First-principles data

1. Ca2 Li1 N3 Si1 [P2_1/c], temp. 600 K: r²SCAN frequency ω at which the normalized cumulative κL of 100 nm grains reaches 50% 75 1/cm, frequency ω at which the normalized cumulative κL of 100 nm grains reaches 90% 353 1/cm
2. Cr1 O8 Pt3 [P6_3mc], temp. 300 K: r²SCAN frequency ω at which the normalized cumulative κL of 100 nm grains reaches 50% 95 1/cm, frequency ω at which the normalized cumulative κL of 100 nm grains reaches 90% 204 1/cm
3. Mg4 Mn1 Se1 Te4 [I-4], temp. 300 K: r²SCAN+rVV10 frequency ω at which the normalized cumulative κL of 100 nm grains reaches 50% 41 1/cm, frequency ω at which the normalized cumulative κL of 100 nm grains reaches 90% 86 1/cm
4. pyrite-type palladium pernitride, temp. 600 K: r²SCAN frequency ω at which the normalized cumulative κL of 100 nm grains reaches 50% 96 1/cm, frequency ω at which the normalized cumulative κL of 100 nm grains reaches 90% 144 1/cm
5. Ba2CaFeO6 [Fm-3m], at 600 K: r²SCAN+U frequency ω at which the normalized cumulative κL of 100 nm grains reaches 50% 52 1/cm, frequency ω at which the normalized cumulative κL of 100 nm grains reaches 90% 247 1/cm
6. Ba3 O9 Sc4 [R-3], temp. 300 K: r²SCAN frequency ω at which the normalized cumulative κL of 100 nm grains reaches 50% 113 1/cm, frequency ω at which the normalized cumulative κL of 100 nm grains reaches 90% 336 1/cm
7. B6 Ba6 O18 Sr1 Zr1 [R-3], temp. 600 K: r²SCAN frequency ω at which the normalized cumulative κL of 100 nm grains reaches 50% 43 1/cm, frequency ω at which the normalized cumulative κL of 100 nm grains reaches 90% 153 1/cm
8. SrTcO3 [Pnma], at 600 K: r²SCAN frequency ω at which the normalized cumulative κL of 100 nm grains reaches 50% 148 1/cm, frequency ω at which the normalized cumulative κL of 100 nm grains reaches 90% 600 1/cm
9. Na2GeO3 [Cmc21], at 300 K: r²SCAN frequency ω at which the normalized cumulative κL of 100 nm grains reaches 50% 79 1/cm, frequency ω at which the normalized cumulative κL of 100 nm grains reaches 90% 214 1/cm
10. Bi1 S3 Sc1 [P2_1/m], temp. 300 K: r²SCAN+rVV10 frequency ω at which the normalized cumulative κL of 100 nm grains reaches 50% 60 1/cm, frequency ω at which the normalized cumulative κL of 100 nm grains reaches 90% 199 1/cm
11. O6 Ru1 Sr1 Te1 [P312], temp. 300 K: r²SCAN frequency ω at which the normalized cumulative κL of 100 nm grains reaches 50% 74 1/cm, frequency ω at which the normalized cumulative κL of 100 nm grains reaches 90% 181 1/cm
12. SrAgSeF [P4/nmm], at 300 K: r²SCAN frequency ω at which the normalized cumulative κL of 100 nm grains reaches 50% 89 1/cm, frequency ω at which the normalized cumulative κL of 100 nm grains reaches 90% 269 1/cm
13. O8 S2 Si1 [C2/m], temp. 300 K: r²SCAN+rVV10 frequency ω at which the normalized cumulative κL of 100 nm grains reaches 50% 135 1/cm, frequency ω at which the normalized cumulative κL of 100 nm grains reaches 90% 294 1/cm
14. AuSc3O6 [P-1], at 600 K: r²SCAN frequency ω at which the normalized cumulative κL of 100 nm grains reaches 50% 91 1/cm, frequency ω at which the normalized cumulative κL of 100 nm grains reaches 90% 379 1/cm
15. Fe1 Mn1 Ni1 S3 [P2_1/m], temp. 300 K: r²SCAN+rVV10 frequency ω at which the normalized cumulative κL of 100 nm grains reaches 50% 48 1/cm, frequency ω at which the normalized cumulative κL of 100 nm grains reaches 90% 116 1/cm
16. ErAgW2O8 [C2/m], at 300 K: r²SCAN frequency ω at which the normalized cumulative κL of 100 nm grains reaches 50% 75 1/cm, frequency ω at which the normalized cumulative κL of 100 nm grains reaches 90% 418 1/cm
17. Al2 Bi1 Ga1 S6 [C2/c], temp. 300 K: r²SCAN+rVV10 frequency ω at which the normalized cumulative κL of 100 nm grains reaches 50% 46 1/cm, frequency ω at which the normalized cumulative κL of 100 nm grains reaches 90% 189 1/cm
18. Au3 Fe1 O6 [C2/m], temp. 600 K: r²SCAN+U frequency ω at which the normalized cumulative κL of 100 nm grains reaches 50% 80 1/cm, frequency ω at which the normalized cumulative κL of 100 nm grains reaches 90% 170 1/cm
19. Ba2V(BO3)2 [C2/m], at 300 K: r²SCAN+U frequency ω at which the normalized cumulative κL of 100 nm grains reaches 50% 75 1/cm, frequency ω at which the normalized cumulative κL of 100 nm grains reaches 90% 238 1/cm
20. NaMnO2 (sodium manganese dioxide) [Pmmn], temp. 300 K: r²SCAN+U frequency ω at which the normalized cumulative κL of 100 nm grains reaches 50% 180 1/cm, frequency ω at which the normalized cumulative κL of 100 nm grains reaches 90% 458 1/cm
21. ZnBr2 (zinc bromide) [I4_1/acd], temp. 300 K: r²SCAN+rVV10 frequency ω at which the normalized cumulative κL of 100 nm grains reaches 50% 23 1/cm, frequency ω at which the normalized cumulative κL of 100 nm grains reaches 90% 56 1/cm
22. Ga2 S2 Se2 Sr1 [Cccm], temp. 300 K: r²SCAN+rVV10 frequency ω at which the normalized cumulative κL of 100 nm grains reaches 50% 53 1/cm, frequency ω at which the normalized cumulative κL of 100 nm grains reaches 90% 164 1/cm
23. MgPdF6 [P-31c], at 300 K: r²SCAN frequency ω at which the normalized cumulative κL of 100 nm grains reaches 50% 77 1/cm, frequency ω at which the normalized cumulative κL of 100 nm grains reaches 90% 231 1/cm
24. Cu1 Sc5 Se8 [F-43m], temp. 300 K: r²SCAN frequency ω at which the normalized cumulative κL of 100 nm grains reaches 50% 45 1/cm, frequency ω at which the normalized cumulative κL of 100 nm grains reaches 90% 125 1/cm
25. Tm2S3 [R-3c], at 600 K: r²SCAN frequency ω at which the normalized cumulative κL of 100 nm grains reaches 50% 50 1/cm, frequency ω at which the normalized cumulative κL of 100 nm grains reaches 90% 122 1/cm
26. Cr1 S1 Te1 [F-43m], temp. 300 K: r²SCAN frequency ω at which the normalized cumulative κL of 100 nm grains reaches 50% 32 1/cm, frequency ω at which the normalized cumulative κL of 100 nm grains reaches 90% 85 1/cm
27. NaBrO3 (sodium bromate) [P2_13], temp. 300 K: r²SCAN frequency ω at which the normalized cumulative κL of 100 nm grains reaches 50% 47 1/cm, frequency ω at which the normalized cumulative κL of 100 nm grains reaches 90% 94 1/cm
28. TlErSe2 [R-3m], at 600 K: r²SCAN+rVV10 frequency ω at which the normalized cumulative κL of 100 nm grains reaches 50% 52 1/cm, frequency ω at which the normalized cumulative κL of 100 nm grains reaches 90% 147 1/cm
29. scheelite-type yttrium arsenate, temp. 600 K: r²SCAN frequency ω at which the normalized cumulative κL of 100 nm grains reaches 50% 112 1/cm, frequency ω at which the normalized cumulative κL of 100 nm grains reaches 90% 270 1/cm
30. ZnBeS2 [Cm], at 600 K: r²SCAN frequency ω at which the normalized cumulative κL of 100 nm grains reaches 50% 79 1/cm, frequency ω at which the normalized cumulative κL of 100 nm grains reaches 90% 206 1/cm
31. SiTe (silicon monotelluride) [Cmc2_1], temp. 600 K: r²SCAN+rVV10 frequency ω at which the normalized cumulative κL of 100 nm grains reaches 50% 68 1/cm, frequency ω at which the normalized cumulative κL of 100 nm grains reaches 90% 253 1/cm
32. Ba1 Ca2 O12 Y6 [P-6], temp. 600 K: r²SCAN frequency ω at which the normalized cumulative κL of 100 nm grains reaches 50% 82 1/cm, frequency ω at which the normalized cumulative κL of 100 nm grains reaches 90% 234 1/cm